Simulation summary

formula & symmetry & system & functional & remark & electron affinity χ [eV] & measured \\
\hline
(1 1 1)-oriented CaCl2 surface & Fm-3m, cubic & film thickness 15.3 Å & SCAN & - & 2.13 & - \\
(11-20)-oriented rhombohedral LaOF surface & R-3m, rhombohedral & film thickness 4.0 Å & DFT-PBE & - & 1.30 & - \\
chalcopyrite InGaP2 & I-42d & (110) surface, 4.0 Å film & vdW-DF2 & - & 3.78 & - \\
(10-11)-oriented Li2SnN2 surface & P-3m1, trigonal & film thickness 5.1 Å & DFT-PBEsol & - & 2.75 & - \\
Sb6Se2Te7 & C2/m, monoclinic & freestanding sheet, number of layers: 1 & DFT-HSE06 & - & 4.31 & - \\
(11-20)-oriented Zn2SSe surface & P3m1, trigonal & film thickness 3.9 Å & HSE06@PBE & - & 3.01 & - \\
β-Si3N4 & P63/m & (0001) surface, 5.9 Å film & PBE+D3(BJ) & - & 3.88 & Si3N4 (amorphous): electron affinity 2 eV \\
(0 1 0)-oriented Ta2O5 surface & Pmmn, orthorhombic & film thickness 13.0 Å & DFT-PBE & - & 4.32 & Ta2O5 (phase not stated): electron affinity 3.3 eV \\
cubic SrF2 & Fm-3m & (111) surface, 16.6 Å film & DFT-PBEsol & - & 1.24 & - \\
γ-SnF2 & P41212 & (001) surface, 12.4 Å film & DFT-HSE06 & - & 1.83 & - \\
3R-MoS2 & - & freestanding sheet, 2L & DFT-r2SCAN & doubtful & 4.29 & MoS2 (P63/mmc): electron affinity 4 eV \\
Mo2WS3Se3 & - & freestanding sheet & DFT-r2SCAN & doubtful & 4.35 & - \\
(0 1 0)-oriented gamma-Y2Si2O7 surface & - & film thickness 5.4 Å & DFT-PBE & - & 2.37 & - \\
(1 0 0)-oriented LaSi2NbO8 surface & I-4m2, tetragonal & film thickness 10.3 Å & DFT-PBEsol & - & 4.46 & - \\
Bi3SbTe6 & - & freestanding sheet & DFT-PBE & - & 4.50 & - \\
In2PSb & R3m & (11-20) surface, 4.4 Å film & DFT-PBEsol & - & 3.63 & - \\
(0 1 0)-oriented MgZnO2 surface & C2/m, monoclinic & film thickness 4.5 Å & DFT-PBEsol & - & 4.35 & - \\
(1 0 0)-oriented Cd4ZnTe5 surface & Imm2, orthorhombic & film thickness 9.2 Å & DFT-PBE & - & 3.87 & - \\
(11-20)-oriented AlGaAs2 surface & P3m1, trigonal & film thickness 8.0 Å & HSE06@PBE & - & 3.66 & - \\
(1 0 0)-oriented La4N3H3 surface & P2/m, monoclinic & film thickness 6.0 Å & DFT-PBE & - & 2.01 & - \\
PbSb2Te4 & - & sheet & DFT-r2SCAN & - & 4.26 & - \\
(1 0 0)-oriented α-cristobalite SiO2 surface & - & film thickness 10.2 Å & LAK & - & 4.81 & SiO2 (amorphous): electron affinity 0.9 eV (300 K, approximate) \\
(1 1 0)-oriented B1 NaCl surface & - & film thickness 14.1 Å & DFT-PBE & - & 1.95 & NaCl (Fm-3m): electron affinity 0.5 eV (single crystal, from Ag vacuum threshold minus Ag contact barrier, internal photoemission threshold) \\
(1 0 0)-oriented Ga3PAs2 surface & Pmn2_1, orthorhombic & film thickness 4.0 Å & DFT-PBEsol & - & 3.75 & - \\